Calculated properties

(111) cubic Laves phase LaNi2 surface, outermost layer a half-occupied layer of La, subsurface 3 Ni
functional: DFT (r2SCAN)
electron work function: 2.26 eV

(111) L21 Cu2InSc surface, outermost layer a half-occupied layer of Cu, subsurface In
functional: DFT (r2SCAN)
electron work function: 4.13 eV

(010) AlB2Co2 surface in Cmmm, outermost layer Al, subsurface Co
functional: DFT (r2SCAN)
electron work function: 4.64 eV

(101) Pd3ZnZr8 surface in P4/mmm, outermost layer Zr, subsurface Pd, Zr, Zr and Zn
functional: DFT (r2SCAN)
electron work function: 3.63 eV

(20-1) MgN3O9 surface in Cc, outermost layer Mg, subsurface O
functional: DFT (r2SCAN)
electron work function: 7.91 eV

Li3Au in Fm-3m, (111) surface, ending in Li over Au
functional: DFT (r2SCAN)
electron work function: 2.55 eV

Ba4O3 in R-3m, (01-12) surface, ending in Ba over half a plane of O, Ba and O
functional: r2SCAN+rVV10
electron work function: 2.58 eV

(100) Ge2Pt2Th surface in P4/nmm, outermost layer Ge2Pt2Th, subsurface Ge2Pt2Th
functional: DFT (r2SCAN)
electron work function: 4.21 eV